When NaPuO4 (space group P21/c) is calculated with HSE, the computed minimum direct band gap is 3.28 eV.